First-principles data

A zinc-on-tin substitution (Zn_Sn) in rutile tin(IV) oxide (in its lowest form at each charge) was studied in HSE06 (remark: the supercell may bias an open shell's anisotropy; not checked against measurements), where its strain derivative of the defect formation energy, dE_f/dε, for biaxial tension in the (001) plane, q = -1, E_F at the VBM equals -70 meV/% and its slope of defect formation energy vs. tensile strain, uniaxial stress along [100], charge -1, Fermi level at the valence band edge equals -15 meV/%.
Within DD-r²SCAN, a vacancy–vacancy defect pair (V_O–V_Sc) in cubic scandium sesquioxide (space group Ia-3) (in its lowest form at each charge) (remark: the supercell may bias an open shell's anisotropy; not checked against measurements) is found to have a lowest (most negative or least positive) strain derivative of the formation energy among defect orientations, (001) biaxial tension, charge state -2, Fermi level at the valence band maximum of -104 meV/%, a biaxial strain coefficient of the defect formation energy ((001) plane, tensile positive), highest value over all orientations, charge state -2, Fermi energy at the valence-band edge of -63 meV/%, a strain derivative of the defect formation energy for uniaxial stress along [110] (tensile strain positive), charge state -2, E_F at the VBM, minimum over defect orientations of -65 meV/% and a formation energy change per unit tensile strain under [110] uniaxial stress, highest value over orientations, q = -2, E_F at the valence band maximum of 4 meV/%.
Within r²SCAN, a carbon–copper defect pair (C_O–Cu_i) in monoclinic hafnium(IV) oxide (space group P21/c) (in its lowest form at each charge) (remark: the supercell may bias an open shell's anisotropy; not checked against measurements) is found to have a strain derivative of the formation energy in charge state 0 under tensile biaxial strain in the (001) plane of -166 meV/% and a strain derivative of the defect formation energy under uniaxial tension along [100], charge state 0 of -63 meV/%.
Within HSE06, Ga on Zn's site next to Zn on Ga's site in InGaZnO4 (space group P2/m) (with its cations ordered, in its lowest form at each charge) (remark: the supercell may bias an open shell's anisotropy; not checked against measurements) is found to have a strain derivative of the defect formation energy, dE_f/dε, for biaxial tension in the (001) plane, q = +1, E_F at the VBM of 63 meV/% and a slope of defect formation energy vs. tensile strain, uniaxial stress along [100], charge +1, Fermi level at the valence band edge of 13 meV/%.